{"formula": "unsupported 3-cation-layer HfO2 (100) slab cleaved from the monoclinic P21/c phase", "case": "without adsorbed species", "xc": "r²SCAN+rVV10", "remark": "not checked against measurements; it may have no barrier to the lower form; only metastable; the k-mesh can miss a band edge", "surface ionization potential on the side where the vacuum level lies higher [eV]": 6.81, "ionisation energy I measured to the lower of the slab's two vacuum levels [eV]": 5.67, "electron affinity referenced to the higher of the slab's two vacuum levels [eV]": 3.69, "electron affinity E_ea of the termination with the lower vacuum energy [eV]": 2.55, "computed E_g (counting any surface states) [eV]": 3.1}
{"formula": "free-standing ZrO2 slab (parent phase: polar orthorhombic Pca21, orientation: (111), cation layers: 5)", "case": "polar axis along c, under -1.5% biaxial strain, 1 OH⁻ adsorbed on the positive surface and 1 H⁺ on the negative surface per 44 Å² cell", "xc": "r²SCAN+rVV10", "remark": "the same calculation in HSE06 missed its lab check; sensitive to the arrangement of H; the k-mesh can miss a band edge", "IP (bulk VBM, P⁺ surface) [eV]": 6.81, "bulk-referenced ionization potential of the negatively polarized surface [eV]": 6.59}
{"formula": "free-standing Hf0.5Zr0.5O2 slab (parent phase: polar orthorhombic Pca21, orientation: (101), cation layers: 8)", "case": "c-axis polarization, alternating hafnium and zirconium planes, uptake of 2 OH⁻ per 37 Å² on the positive face and as many H⁺ on the negative face", "xc": "r²SCAN+rVV10", "remark": "not checked against measurements; it may have no barrier to the lower form; sensitive to the arrangement of H; only metastable; the k-mesh can miss a band edge", "surface ionization energy at the positive end of the polarization [eV]": 5.81, "ionization potential of the negatively polarized surface [eV]": 5.25, "EA (positive polar face) [eV]": 2.07, "electron affinity (negative polarization face) [eV]": 1.51, "computed E_g (counting any surface states) [eV]": 3.7}